Computed values

Crystal; Case; Theory; Remark; Interatomic distance between bonded O and Si atoms [Å]; O(surface)-Hf(adsorbate) bond distance [Å]
α-cristobalite SiO2(101) with 4.9 single silanols per nm²; "surface O atom (bonded to Si, and to Hf of the adsorbate; 0.3 Å below the adsorbate-free surface's top heavy atom) beside the adsorbed product of the step O-Hf(NEtMe)3* + H2O → O-Hf(NEtMe)2(OH)* + HNEtMe (earlier: Hf(NEtMe)4 binds at O-H and loses NEtMe as HNEtMe), coverage 0.61 per nm²"; r2SCAN+rVV10; the product may have lower forms; 1.59; 1.98